Calculated properties

We ran DD-r²SCANH with spin-orbit coupling on defect chalcopyrite HgGa2Se4 (I-4) and found that its calculated E<sub>g</sub> is 1.98 eV. Experiment gives it a band gap of 1.95 eV (defect chalcopyrite, 298 K).